DFT results

A molybdenum-for-indium substitution in InGaO3 in #161 (x_Mo = 25%) was studied in GGA-PBEsol (remark: doubtful), where its maximum spin magnetic moment on a single atom equals 1.539 μ_B.
the (111) delta′-LiAl3 surface (7.0 Å slab) was studied in GGA-PBE, where its surface energy equals 0.8 J m-2.
Within r²SCAN, the (100) In2GaSb3 surface in #44 (6.8 Å slab) is found to have a surface energy of 0.5 J m-2.
WSSe in R3m was studied in r²SCAN, where its m_e* equals 0.50 m_0.
Within GGA-PBE, the (100) D022-TiGa3 surface in #139 (7.6 Å slab) is found to have a DOS near E_F (about ±0.2 eV) of 0.764 states/eV per atom.
In6SbAs2P3 in P31m was studied in r2SCAN+rVV10, where its atomic volume equals 28 A^3/atom.
the (100) WMo2 surface in #69 (7.8 Å slab) was studied in r²SCAN (remark: doubtful: it includes the strain energy of another functional's geometry), where its surface energy equals 3.8 J m-2.
the (10-10) AuAg surface in #166 (4.2 Å slab) was studied in WC, where its theoretical band gap E_g equals 0.0 eV.
Within LDA, Rh2SiGe in Pmc21 (remark: doubtful: it includes the strain energy of another functional's geometry) is found to have a formation energy from the elements of -0.7 eV atom⁻¹.
A neutral tellurium vacancy defect (site 1 of 4) in HfSTe in #156 (36-site supercell) was studied in PBE+D3(BJ), where its DOS near E_F (about ±0.4 eV) equals 0.306 states/eV per atom.
Within GGA-PBE, the (11-20) ordered In0.5Al0.5N surface in #156 (6.6 Å slab) is found to have a CBM depth below vacuum of 4.2 eV.
NiSi3P4 in #42 (at a (110) biaxial strain of +0.75%) was studied in r²SCAN, where its theoretical largest spacing between adjacent energy levels near the Fermi level equals 0.433 eV and its theoretical HOMO-LUMO energy gap ΔE_HL equals 0.433 eV.
Within MACE-MPA-0 (machine-learned potential), Y6FeCu3 in #174 is found to have a bulk modulus K of 53 GPa.
the (11-20) MnCdPI surface in #156 (3.9 Å slab) was studied in GGA-PBE, where its E_vac − E_VBM equals 4.5 eV.
Within MACE-MPA-0 (machine-learned potential), Ba2SrCa3Hg4 in Pm is found to have a bulk modulus K of 23 GPa.
the (001) orthorhombic lithium magnesium nitride surface (12.5 Å slab) was studied in MACE-MPA-0+D3(BJ) (machine-learned potential), where its surface energy equals 2.3 J m-2.
the (10-10) wurtzite mercury telluride surface (8.0 Å slab) was studied in PET-MAD-S 1.6 (machine-learned potential), where its surface energy equals 0.2 J m-2.
A (111)-oriented surface of yttrium hexaboride (YB6) in #221 (11.7 Å slab) was studied in r²SCAN, where its work function equals 4.2 eV. As measured, YB6 (Pm-3m) has a work function of 2.22 eV (extrapolated to 0 K; increases linearly with temperature, thermionic emission).
Nb2Mo3 in #12 was studied in r²SCAN, where its shortest interatomic distance equals 2.743 angstrom.
Within r2SCAN+D3(BJ), a neutral Se-on-S antisite (site 1 of 3) in Ga8Se5S3 in P3m1 (48-atom cell, from the pure elements) is found to have a defect formation energy of 0.2 eV.
A neutral V vacancy in Sr2GaVO6 in Fm-3m (40-atom cell, from the pure elements) was studied in LDA (remark: doubtful: it includes the strain energy of another functional's geometry), where its defect formation energy equals 15.2 eV.
Within SevenNet-0 (machine-learned potential), a (100)-oriented surface of manganese phosphide (MnP) in #62 (5.2 Å slab) is found to have a surface energy of 1.9 J m-2.
the (001) CrB-type calcium monosilicide surface (5.8 Å slab) was studied in RPBE, where its theoretical band gap E_g equals 0.0 eV.
Within r2SCAN+rVV10, the (110) rock-salt silver chloride surface (9.6 Å slab) (remark: doubtful: it includes the strain energy of another functional's geometry) is found to have a surface energy of 0.6 J m-2.